formula & space group & system & method & remark & result \\
\hline
monoclinic ZrO$_2$ & P2$_1$/c, #14 & Cr$_{\mathrm{i}}$ defect & r2SCAN meta-GGA & a lower state may be missing & unpaired electrons (charge +5) 1; unpaired electrons (charge +4) 2; unpaired electrons (charge +3) 3; unpaired electrons (charge +2) 4; unpaired electrons (charge +1) 3; unpaired electrons (charge 0) 2 \\
3C-SiC & F-43m & Ru on Si's site & r2SCAN meta-GGA & the spin is unsure & unpaired electrons (charge +2) 2; unpaired electrons (charge +1) 1; unpaired electrons (charge 0) 0.0; local moment on the Ru atom (charge +2, in its PAW sphere) 1.20 μB; local moment on the Ru atom (charge +1, in its PAW sphere) 0.69 μB \\